Calculated properties

rhombohedral ordered Ga0.2Al0.8P0.2As0.8 (space group R3m), (11-20) slab, 8.0 Å film | PBEsol+D3(BJ)-ATM | electron affinity: 4.4 eV